formula	case	functional	remark	result
α-cristobalite SiO2(101) with 4.9 single silanols per nm²	reaction O-VO(OiPr)2* → O-VO(OH)(OiPr)* + MeCH=CH2 (alkene elimination; following O-H* + VO(OiPr)3 → O-VO(OiPr)2* + iPrOH; the grafted V is bonded to one O of the surface), 1.63 nm² cell	transition-state theory on ωB97M-V//r2SCAN+rVV10	not checked against measurements	log10[k(100 °C)/s⁻¹] -10.3; log10[k(200 °C)/s⁻¹] -5.2; log10[k(300 °C)/s⁻¹] -1.9; log10[k(400 °C)/s⁻¹] 0.4
Ge(111), with one H on each top Ge atom	etch step (*Ge)Ge(OH)3 + H2O(g) + NH3(g) → *GeH + Ge(OH)4(g) + NH3(g) (H2O breaking the last Ge-Ge back bond, with NH3 as the proton's relay; once the site has reacted with 2 H2O), 1.25 nm² cell	transition-state theory on RPBE//r2SCAN+rVV10	r2SCAN+rVV10 missed its lab check on barriers	base-10 logarithm of the first-order rate constant in s⁻¹ for reaction of the adsorbed reactant at 25 °C -8.4; base-10 logarithm of the first-order rate constant in s⁻¹ for reaction of the adsorbed reactant at 250 °C 0.1; base-10 logarithm of the first-order rate constant in s⁻¹ for reaction of the adsorbed reactant at 600 °C 4.5
β-phase Si3N4 (0001) surface functionalized with NH2 at 6.0 groups/nm² and NH at 6.0 groups/nm²	etch step (*N)2(*NH)SiH + HF(g) → (*N)2SiHF···*NH2 (HF adding across the Si-N back bond (to *NH)), 1.50 nm² cell	transition-state theory on r2SCAN+rVV10	this method missed its lab check on barriers; a higher saddle may lie on the way	base-10 logarithm of the first-order rate constant in s⁻¹ for reaction of the adsorbed reactant at 25 °C -8.7; base-10 logarithm of the first-order rate constant in s⁻¹ for reaction of the adsorbed reactant at 250 °C 0.5
otherwise chlorine-covered, 2×1-reconstructed (001) surface of silicon	reaction P(SiH3)3(g) → P(SiH3)2* + SiH3* (dissociative adsorption) at the two atoms of one dimer (bare Si and bare Si), 2.36 nm² cell	transition-state theory on rev-vdW-DF2//r2SCAN+rVV10	r2SCAN+rVV10 missed its lab check on barriers	log10 of the first-order rate constant in s⁻¹ for barrier crossing from the adsorbed state at 1000 °C 11.2